PBEsol ΔSCF on r²SCAN geometries run on alpha-quartz silica (P3221, trigonal), F-Al pair (F_O–Al_Si), charge 0, atom: O with 1 Si at 1.59 Å and 1 Al at 1.70 Å, 1.7 Å from the defect (remark: such values missed their lab check) finished: ΔBE(O 1s) vs. defect-free bulk = -0.98 eV
r²SCAN ΔSCF on r²SCAN+rVV10 geometries run on HfO2(-111) (monoclinic, hydroxylated, 2.3 terminal OH nm⁻² + 2.3 bridging OH nm⁻²), O atom (bonded to C, and to Hf of the surface) of intact adsorbed MeCHO, coverage = 0.76/nm2 (remark: not checked against measurements; a bond of the surface opens) finished: core-level O 1s binding-energy shift (relative to O bonded to C in gaseous MeCHO) = -2.76 eV, initial-state part of the O 1s shift (relative to O bonded to C in gaseous MeCHO) = -0.63 eV, final-state (screening) part of the O 1s shift (relative to O bonded to C in gaseous MeCHO) = -2.13 eV